DFT results

When CuSi2P3 (space group Imm2, No. 44) ((100) biaxial strain, ε = -3%) is calculated with GGA-PBEsol, the calculated electronic band gap is 0.00 eV. We ran HISS on Hf2O (space group P-3m1, No. 164) (in the unit cell of Ti2O) and found that its calculated electronic band gap is 0.00 eV. We ran vdW-DF2 on HfRuIrAl (space group F-43m, No. 216) and found that its calculated electronic band gap is 0.00 eV. We ran DD-RSH-CAM on MgHg2Te3 (space group Imm2) (at 6 GPa) and found that its calculated electronic band gap is 1.57 eV. When Ca3In2Ge (space group Cmmm, No. 65) is calculated with LDA, the calculated electronic band gap is 0.00 eV. When CaMg2NBi (space group P4/mmm, No. 123) is calculated with sX-LDA, the calculated electronic band gap is 0.00 eV. When β-cristobalite silicon(IV) oxide (space group I-42d, No. 122) is calculated with r²SCAN, the calculated electronic band gap is 6.53 eV. Experimentally, SiO2 (amorphous, fused silica) has a band gap of 9.0 eV (298 K). We ran r²SCAN on HfNbO4 (space group I-4m2, No. 119) (at p = 8 GPa) and found that its calculated electronic band gap is 0.00 eV. When FeRhPt4 (space group Amm2, No. 38) is calculated with PBEsol+DMFT, the calculated electronic band gap is 0.00 eV. We ran HSE on BaSrAg (space group I4mm) and found that its calculated electronic band gap is 0.00 eV. When KSnFI2 (space group P2_1/m, No. 11) ((001) biaxial strain, ε = +3%) is calculated with GW (G0W0@r2SCAN), the calculated electronic band gap is 3.88 eV. We ran HSE on LuSbO2 (space group C2/m, No. 12) and found that its calculated electronic band gap is 0.00 eV. When Ga2At3 (space group I4_1/amd, No. 141) is calculated with PBEsol+SOC, the calculated electronic band gap is 0.00 eV. We ran HSE on La4Sc4SeS (space group C2/m, No. 12) and found that its calculated electronic band gap is 0.00 eV. When Mg3ZnO4 (space group Cmmm, No. 65) ((001) biaxial strain, ε = -2%) is calculated with B3LYP, the calculated electronic band gap is 5.93 eV. When Ga2AlPAs2 (space group I-4m2) is calculated with GGA-PBEsol, the calculated electronic band gap is 1.26 eV.